Simulation summary

3C-carborundum, cobalt substituting for silicon, net spin 3 μB at charge 0 and 4 μB at charge -1, in a metastable form at charge 0 / HISS (remark: the spin is unsure; such values missed their lab check) / emission width at 0 K (electron capture at charge 0): 0.36 eV / emission width at 0 K (hole capture at charge -1): 0.33 eV
uncovered Cu₂O (111) crystal face, etch step CF4(g) → CF3 (near the surface, with no covalent bond to it) + F (on 1 Cu), with the surface's Cu-Cu and Cu-Cu formed (CF4 breaking its C-F bond), 1.24 nm² cell / transition-state theory on HSE06-D3(BJ)//r2SCAN+rVV10 (remark: not checked against measurements; its electronic state is in doubt; the surface is metastable, as it has a lower form) / log10 of the rate of crossing the barrier in s⁻¹ (from the gas at 1 Torr, per free site, 25 °C): -29.9 / log10 of the rate of crossing the barrier in s⁻¹ (from the gas at 1 Torr, per free site, 250 °C): -15.1 / log10 of the rate of crossing the barrier in s⁻¹ (from the gas at 1 Torr, per free site, 600 °C): -7.0 / log10 of the rate constant of crossing the barrier in s⁻¹ (from the adsorbed state, 25 °C): -22.5 / log10 of the rate constant of crossing the barrier in s⁻¹ (from the adsorbed state, 250 °C): -6.8
columbium carbide (NbC) (space group Fm-3m), V_C–Cl complex, Cl next to 6 Nb and 12 C, including the vacancy's formation, Cl taken from Cl2 gas, removed C referred to the pure element / RPBE on rescaled r2SCAN geometries (remark: not checked against measurements; the defect's cell may have distorted, which slightly raises its energy) / solution energy (without zero-point energy): 2.51 eV / solution energy (with zero-point energy from r2SCAN): 2.55 eV
amorphous In-Ga-Zn-O (In:Ga:Zn = 1:4:1), O atom (bonded to 2 Ga and 1 Zn at 1.86 to 1.92 Å), defect-free, quenched sample 6 / r²SCAN (remark: such values missed their lab check; a learned potential made the glass) / quadrupole coupling C_Q of ¹⁷O: 4.44 MHz / field-gradient asymmetry η: 0.21
α-cristobalite SiO₂(101) with a single-silanol density of 4.9 nm⁻², band of the Si-O stretch of OH bonded to Si (mixed with the bend of OH bonded to Ge; motion of the slab's own bonds; 4 modes per cell) at the reacting site before the step Ge-O-H* + Hf(NMe2)4 → Ge-O-Hf(NMe2)3* + HNMe2 (earlier: GeCl4 binds at O-H and loses Cl as HCl, then H2O replaces the grafted group's Cl with OH, releasing HCl (three times)), 1.6 nm² cell / GGA-PBEsol (remark: such values missed their lab check in r2SCAN+rVV10) / harmonic wavenumber (intensity-weighted mean): 912 cm-1
BHI₂ adsorbed on the Mo (111) facet / optB88-vdW//rev-vdW-DF2 (remark: the same calculation in rev-vdW-DF2 missed its lab check on binding energies; some starts fell apart, so it may be short-lived) / harmonic free energy of adsorption at 10 Pa (200 °C): 0.03 eV / harmonic free energy of adsorption at 10 Pa (300 °C): 0.28 eV / harmonic free energy of adsorption at 10 Pa (400 °C): 0.52 eV
Co growth on Co(0001) by thermal ALD with Co(iPr-amd)2 and (CH₃)₂NNH₂ pulses, in that order, doses: 10 Pa for 2 s then 100 Pa for 10 s, with 5 s purges, iPr-amd: N,N'-diisopropylacetamidinate / a mean-field microkinetic model on optB88-vdW//rev-vdW-DF2 (worse than guessing on published processes) (remark: this model missed its lab check; the precursor already loosens a ligand as it lands; the model has no sink for the precursor's carbon, so any that stays limits growth; saturation is unsure, as dense layers rebuild the surface; no growth of Co, with solid C favoured; that may be false, as this functional puts deposition too far uphill) / net Co growth per cycle (100 °C): 0.00 atoms/nm² / net Co growth per cycle (200 °C): 0.00 atoms/nm² / net Co growth per cycle (300 °C): 0.00 atoms/nm² / net Co growth per cycle (400 °C): 0.00 atoms/nm²
monoclinic hafnium(IV) oxide (space group P2₁/c), complex of fluorine substituting for oxygen and yttrium substituting for hafnium, charge 0, on the O site with 3 Hf at 2.04 to 2.14 Å / r²SCAN (remark: such values missed their lab check) / initial-state O 1s binding-energy shift from the perfect crystal (one atom 3.3 Å from the defect's centre, the higher in value of 2 sorts there): 0.07 eV / initial-state O 1s binding-energy shift from the perfect crystal (one atom 3.4 Å from the defect's centre): 0.06 eV / initial-state O 1s binding-energy shift from the perfect crystal (one atom 3.5 Å from the defect's centre): 0.04 eV / initial-state O 1s binding-energy shift from the perfect crystal (mean over 2 atoms 3.6 Å from the defect's centre): 0.08 eV / initial-state O 1s binding-energy shift from the perfect crystal (one atom 4.8 Å from the defect's centre): 0.21 eV / initial-state O 1s binding-energy shift from the perfect crystal (one atom 5.0 Å from the defect's centre): 0.23 eV